Simulation summary

Calculations on CuNi2Ta in I-4m2 (at the lattice parameters of ZrNi2Cu) with DFT (PBEsol) yield a density of states within about 0.2 eV of the Fermi level of 0.961 states/eV per atom, a mean Fermi velocity of 1.938 10⁵ m/s, a largest spin moment on one atom of 0.000 μB, a Drude plasma energy (mean over directions) of 3.736 eV, a Drude plasma energy (in the basal plane) of 4.411 eV and a resistivity times mean free path, ρλ (mean over directions) of 10.43 10⁻¹⁶ Ω m².
With DFT (PBEsol), we obtain for GeInLa2 in P4/mmm a density of states within about 0.2 eV of the Fermi level of 0.721 states/eV per atom, a shear modulus (Hill average) of 29.81 GPa, a Young's modulus (Hill average) of 76.91 GPa, an elastic constant C11 of 99.19 GPa, an elastic constant C12 of 49.74 GPa and an elastic constant C13 of 42.46 GPa.
With hybrid DFT (HSE06), we obtain for hcp elemental silver (+4.5% shear deformation between [0001] and [11-20]) a density of states within about 0.2 eV of the Fermi level of 0.252 states/eV per atom, a mean Fermi velocity of 14.57 10⁵ m/s, an energy relative to the unstrained cell of 1.915 meV/atom and a shear stress of 1.075 GPa.
Calculations on Ca2IrNiO6 in I4/m with DFT (PBEsol) yield a density of states within about 0.2 eV of the Fermi level of 0.543 states/eV per atom, a spin polarisation near the Fermi level of -37.36 % and a largest spin moment on one atom of 0.718 μB.
Calculations on As2BaCu2 in P4/mmm (at the lattice parameters of BaPd2As2) with DFT (PBEsol) yield a density of states within about 0.2 eV of the Fermi level of 0.389 states/eV per atom, a Drude plasma energy (mean over directions) of 4.976 eV, a Drude plasma energy (in the basal plane) of 4.090 eV, a Drude plasma energy (along c) of 6.389 eV, a resistivity times mean free path, ρλ (mean over directions) of 16.08 10⁻¹⁶ Ω m² and a resistivity times mean free path, ρλ (in the basal plane) of 19.40 10⁻¹⁶ Ω m².
Calculations on Cu2MgRh in I-4m2 with rSCAN yield a density of states within about 0.2 eV of the Fermi level of 0.432 states/eV per atom and a mean Fermi velocity of 5.438 10⁵ m/s.
Calculations on YV2Al4 in I4/mmm (on the lattice of YNb2Al4) with DFT (PBEsol) yield a density of states within about 0.2 eV of the Fermi level of 0.635 states/eV per atom.
Calculations on AlOSc3 in Pm-3m (at the lattice parameters of Sc3GaO) with DFT (PBEsol) yield a density of states within about 0.2 eV of the Fermi level of 0.605 states/eV per atom, a Drude plasma energy (mean over directions) of 3.772 eV and a resistivity times mean free path, ρλ (mean over directions) of 13.26 10⁻¹⁶ Ω m².
Calculations on LiNiP in P4/nmm (at the lattice parameters of RhNiP) with HISS yield a density of states within about 0.2 eV of the Fermi level of 0.470 states/eV per atom.
Calculations on CrCuTa2 in Fm-3m with DFT (r2SCAN) yield a density of states within about 0.2 eV of the Fermi level of 0.771 states/eV per atom and a mean Fermi velocity of 3.135 10⁵ m/s.
Calculations on fluorite-type CoSi2 in Fm-3m (+2% biaxial strain in the (001) plane) with DFT-LDA yield a density of states within about 0.2 eV of the Fermi level of 0.348 states/eV per atom, a mean Fermi velocity of 7.338 10⁵ m/s, an energy relative to the unstrained cell of 7.754 meV/atom and a mean in-plane stress, positive in tension of 4.905 GPa.
With DFT-LDA, we obtain for LiBeP in P63/mmc a density of states within about 0.2 eV of the Fermi level of 0.054 states/eV per atom.
With r2SCAN-L, we obtain for Ge2Mg3PtSi3 in P-62m a density of states within about 0.2 eV of the Fermi level of 0.320 states/eV per atom.
With SOGGA, we obtain for Hf2OS in P63/mmc (at the lattice parameters of Hf2CS) a density of states within about 0.2 eV of the Fermi level of 0.761 states/eV per atom.
With DFT (PBEsol), we obtain for Al3Cu2Ni in P-3m1 a density of states within about 0.2 eV of the Fermi level of 0.202 states/eV per atom, a shear modulus (Hill average) of 62.63 GPa, a Young's modulus (Hill average) of 164.7 GPa, an elastic constant C11 of 266.1 GPa, an elastic constant C12 of 101.7 GPa and an elastic constant C13 of 73.67 GPa.
Calculations on ZrSi7 in Fm-3m (on the lattice of ZrAl7) with hybrid DFT (HSE06) (remark: doubtful) yield a density of states within about 0.2 eV of the Fermi level of 0.405 states/eV per atom.
With optB88-vdW, we obtain for AuBa2Cu in R3m a density of states within about 0.2 eV of the Fermi level of 0.625 states/eV per atom, a mean Fermi velocity of 3.663 10⁵ m/s, a shear modulus (Hill average) of 8.49 GPa, a Young's modulus (Hill average) of 22.28 GPa, an elastic constant C11 of 44.73 GPa and an elastic constant C12 of 19.51 GPa.
Calculations on Zn5Se4Te in C2/m with MVS yield a density of states within about 0.2 eV of the Fermi level of 0.075 states/eV per atom.
With DFT (PBEsol), we obtain for Ru3PtNi2 in P3m1 a density of states within about 0.2 eV of the Fermi level of 1.300 states/eV per atom, a spin polarisation near the Fermi level of -39.27 %, a shear modulus (Hill average) of 124.4 GPa, a Young's modulus (Hill average) of 325.5 GPa, an elastic constant C11 of 499.6 GPa and an elastic constant C12 of 193.5 GPa.
With DFT-LDA, we obtain for Mg2NSnY in P4/mmm a density of states within about 0.2 eV of the Fermi level of 0.104 states/eV per atom.
Calculations on TaPd6Al in P4/mmm with DFT (r2SCAN) yield a density of states within about 0.2 eV of the Fermi level of 0.139 states/eV per atom.
With DFT (PBEsol), we obtain for CaMgAg4 in F-43m a density of states within about 0.2 eV of the Fermi level of 0.525 states/eV per atom, a shear modulus (Hill average) of 26.83 GPa, a Young's modulus (Hill average) of 71.97 GPa, an elastic constant C11 of 101.3 GPa, an elastic constant C12 of 62.73 GPa and an elastic constant C44 of 33.44 GPa.
Calculations on ScTiO in P4/nmm with BLYP yield a density of states within about 0.2 eV of the Fermi level of 0.849 states/eV per atom.
Calculations on D1a Ni4W with HISS yield a density of states within about 0.2 eV of the Fermi level of 0.442 states/eV per atom.